Calculated properties

a mean-field microkinetic model on RPBE//rev-vdW-DF2 (worse than guessing on published processes) run on Co growth on Co(0001) by thermal ALD, half-cycle A: CoCl2, half-cycle B: SiH(CH3)3, doses: 10 Pa for 2 s then 100 Pa for 10 s, with 5 s purges (remark: this model missed its lab check; growth may be false or begin too cold, as the functionals may put it too far downhill; saturation is unsure, as dense layers rebuild the surface; no growth of Co, with solid C favoured; not yet steady) finished: net Co gain per ALD cycle at a substrate temperature of 300 °C = 0.066 atoms/nm²
a mean-field microkinetic model on r²SCAN+rVV10//rev-vdW-DF2 (worse than guessing on published processes) run on CoSi2 atomic layer deposition (thermal, dose order CoCp(CO)2, Si2H6, starting surface Co/Si-terminated CoSi2(110)), doses: 10 Pa for 2 s then 100 Pa for 10 s, with 5 s purges (remark: this model missed its lab check; the precursor already loosens a ligand as it lands; the model has no sink for the precursor's carbon, so any that stays limits growth; no growth of CoSi2; that may be false, as this functional puts deposition too far uphill) finished: net Co gain per ALD cycle at a substrate temperature of 100 °C = 0.00 atoms/nm², net Si gain per ALD cycle at a substrate temperature of 100 °C = 0.00 atoms/nm²